LiMgPO4 (Pnma), on the r2SCAN+rVV10 structure by DFT (r2SCAN) => electronic permittivity 2.59